Within r2SCAN, a (20-23)-oriented LaGd surface in P63/mmc is found to have a work function of 3.1 eV.
Within r2SCAN, a (213)-oriented Ta3Re4Al surface in I4/mmm is found to have a work function of 4.3 eV.
a (110)-oriented Fe2MnSi surface in Fm-3m was studied in r2SCAN, where its work function equals 4.7 eV.
a (0001)-oriented ZnGe2Te surface in P-3m1 was studied in r2SCAN, where its work function equals 5.8 eV.
a (023)-oriented Ta10C9 surface in C2/m was studied in r2SCAN, where its work function equals 3.8 eV.
Within r2SCAN+rVV10, the (0001) surface of Pb2Sc5Zr2N6 in P63/mmc is found to have a work function of 4.7 eV.
Within r2SCAN, a (100)-oriented B2 RhGa surface in Pm-3m is found to have a work function of 4.4 eV.
Within r2SCAN, a (100)-oriented RuIrSiP surface in P21/c is found to have a work function of 5.4 eV.
Within r2SCAN, a (121)-oriented TbRu2P surface in Pnma is found to have a work function of 3.9 eV.
Within r2SCAN+D4, the (010) surface of Nb2S in Fmm2 is found to have a work function of 5.3 eV.
Within r2SCAN, a (11-20)-oriented TiMnCoNiSb2 surface in R3m is found to have a work function of 4.3 eV.
Within r2SCAN, a (10-10)-oriented hexagonal ZrP surface in P63/mmc is found to have a work function of 4.0 eV.
a (001)-oriented Na2Ti3Te2 surface in I4/mmm was studied in r2SCAN+rVV10, where its work function equals 3.1 eV.
a (011)-oriented Mo3C2 surface in Cmcm was studied in r2SCAN, where its work function equals 4.1 eV.
Within r2SCAN, the (101) surface of Rh2HfGa in I4/mmm is found to have a work function of 4.6 eV.
Within r2SCAN, a (110)-oriented Co3GaB surface in Pm-3m is found to have a work function of 4.1 eV.